marcasite-type osmium diphosphide, (010) surface plane, 8.8 Å thin film by DFT-PBEsol → E_surf 2.16 J/m²
HfZrS2Te2 (Pm), sheet, 2 layers by PBE+D3(BJ) (remark: doubtful: the k-mesh, or the interpolation on it, may be too coarse) → density of states N(E) averaged over approximately EF ± 0.2 eV 0.202 states/eV per atom
lithium iron arsenide (LiFeAs) (#129), Ni dopant on a Li site, 1 out of 8 by DFT-PBEsol → density of states N(E) averaged over approximately EF ± 0.4 eV 0.650 states/eV per atom, spin polarisation in the vicinity of the Fermi level -29.54 %, net spin magnetization integrated over the cell 4.229 μB, maximum atom-resolved spin moment 1.181 μB
RhCo (#166), neutral Co on the Rh site, 32 atoms/cell by DFT-r2SCAN → density of states N(E) averaged over approximately EF ± 0.4 eV 1.024 states/eV per atom, spin polarisation in the vicinity of the Fermi level -58.50 %, net spin magnetization integrated over the cell 45.24 μB, maximum atom-resolved spin moment 2.146 μB
Sc2AlN3 (#63), (001) surface plane, 8.7 Å thin film by DFT-PBE (remark: doubtful: it includes the strain energy of another functional's geometry) → E_surf 0.93 J/m²
TiRu2GeO8 (#71) by DFT-PBE → average distance from Ge to its 6 nearest neighbors 1.947 angstrom
TiVO4 (#113), (100) surface plane, 9.1 Å thin film by r²SCAN+D3(BJ)-ATM → maximum atom-resolved spin moment 1.167 μB
monoclinic Li2ZrO3 (C2/c), (010) surface, 4.5 Å film by rigid-ion Morse (force field) → E_surf 3.11 J/m²